When substitutional B on one Si site 1.5 Å below the Si-terminated CoSi<sub>2</sub>(111) surface is calculated with rev-vdW-DF2, the height of B above the clean surface's top atoms is -0.67 Å, the displacement of B from the lattice site is 0.79 Å, the distance from B to the nearest Co is 2.12 Å, the distance from B to the nearest Si is 2.23 Å, the Bader charge of B is -0.40 e and the largest displacement of a host atom is 0.20 Å.

We ran rev-vdW-DF2 on B in place of one Pt atom 4.6 Å below the Pt(111) surface (B relaxes off the site) and found that its height of B above the clean surface's top atoms is -3.54 Å, its displacement of B from the lattice site is 1.76 Å, its distance from B to the nearest Pt is 2.04 Å, its Bader charge of B is 0.71 e and its largest displacement of a host atom is 0.18 Å.

When atomic B on the Ta(110) surface (1.6 B atoms/nm², most stable site) is calculated with rev-vdW-DF2, the height of B above the clean surface's top atoms is 0.81 Å, the distance from B to the nearest Ta is 2.14 Å and the Bader charge of B is -1.11 e.

We ran rev-vdW-DF2 on B in place of one Cu atom 2.5 Å below the Cu(110) surface and found that its height of B above the clean surface's top atoms is -2.94 Å, its displacement of B from the lattice site is 0.49 Å, its distance from B to the nearest Cu is 2.10 Å, its Bader charge of B is -0.20 e and its largest displacement of a host atom is 0.86 Å.

We ran rev-vdW-DF2 on the transition state for diffusion of B into the Al-terminated θ-CuAl2(001) surface (1.4 B atoms/nm², between its most stable site on the surface and that up to 2.15 Å deep) and found that its height of B above the clean surface's top atoms is 0.71 Å, its distance from B to the nearest Cu is 2.02 Å, its distance from B to the nearest Al is 2.07 Å and its Bader charge of B is -1.42 e.